Simulation summary

KSrSiTe3 in C2/m by PBEsol -> temperature coefficient of the bandgap dE_g/dT around 300 K, excluding thermal expansion -0.683 meV/K, electronic part of the relative permittivity from the PBEsol functional 5.30, ε_static at the PBEsol level 8.5, average energy of the IR-active phonons calculated with PBEsol 18 meV